Computed values

formula & system & theory & remark & 0 K thermochemical limit for the reaction [eV] \\
\hline
the gas-phase dissociative electron attachment e⁻ + InCl(OEt) → In(OEt)⁻ + Cl & - & B2GP-PLYP-D3(BJ)//ωB97X-D3(BJ) & not checked against measurements & 1.81 \\
gas-phase DEA reaction TaO2F + e⁻ → TaO2⁻ + F & - & B2GP-PLYP-D3(BJ)//ωB97X-D3(BJ) & not checked against measurements & 3.77 \\
gas-phase dissociative ionization e⁻ + Al(C5Me5)Me2 → AlMe2⁺ + C5Me5 + 2 e⁻ & - & PBE0-D3(BJ)//ωB97X-D3(BJ) & not checked against measurements & 9.34 \\
dissociative (e,2e) ionization of gas-phase Ni(CO)3 to CO⁺ and neutral Ni(CO)2 & - & r²SCAN-D4//ωB97X-D3(BJ) & not checked against measurements & 15.54 \\
gas-phase electron-impact dissociative ionization e + ZnCl2(CO) → ZnCl2⁺ + CO + 2e & - & CCSD(T)//ωB97X-D3(BJ) & not checked against measurements & 11.93 \\
gas-phase dissociative electron attachment e⁻ + Mo(O)Et → MoO + C2H5⁻ & - & B2GP-PLYP-D3(BJ)//ωB97X-D3(BJ) & not checked against measurements & 3.08 \\
gas-phase DI channel e⁻ + NH2F → 2e⁻ + NHF⁺ + H & - & PBE0-D3(BJ)//ωB97X-D3(BJ) & not checked against measurements; a ground state's spin is unsure & 15.39 \\
e⁻ + N2F2 → [NF]⁻ + NF (DEA, gas phase) & parent molecule: difluorodiazene & ωB97M-V//ωB97X-D3(BJ) & not checked against measurements & 3.69 \\
gas-phase electron-impact dissociative ionization e + Ge(SiH3)4 → Ge(SiH3)3⁺ + SiH3 + 2e & - & CCSD(T)//ωB97X-D3(BJ) & not checked against measurements & 10.12 \\
process e⁻ + FeI(CO)3 → FeI(CO)2⁻ + CO (DEA, gas phase) & - & B2GP-PLYP-D3(BJ)//ωB97X-D3(BJ) & not checked against measurements; the double hybrid and the other functionals disagree; a ground state's spin is unsure & -0.47 \\
the gas-phase dissociative ionization e⁻ + OsF4 → OsF3⁺ + F + 2 e⁻ & - & PBE0-D3(BJ)//ωB97X-D3(BJ) & not checked against measurements; a ground state's spin is unsure & 13.96 \\
the gas-phase dissociative ionization e⁻ + HfBr(NMe2)3 → Hf(NMe2)3⁺ + Br + 2 e⁻ & - & ωB97M-V//ωB97X-D3(BJ) & not checked against measurements & 10.25 \\
gas-phase ion-pair formation e⁻ + Cu(OH)(dmap) → Cu(OH)⁻ + dmap⁺ (rearranged) + e⁻ & dmap: 1-dimethylamino-2-propoxo & B2GP-PLYP-D3(BJ)//ωB97X-D3(BJ) & not checked against measurements & 6.59 \\
gas-phase DEA reaction CClBrI + e⁻ → CClBr⁻ + I & - & ωB97M-V//ωB97X-D3(BJ) & not checked against measurements & -0.14 \\
dissociative (e,2e) ionization of gas-phase Mo(CO)(PH3) to CO⁺ and neutral Mo(PH3) & - & r²SCAN-D4//ωB97X-D3(BJ) & not checked against measurements; a ground state's spin is unsure; a species has a lower, rearranged form; the neutral has a lower form & 15.42 \\
the gas-phase ion-pair formation e⁻ + SeOBr → SeBr⁺ + O⁻ + e⁻ & - & B2GP-PLYP-D3(BJ)//ωB97X-D3(BJ) & not checked against measurements & 11.46 \\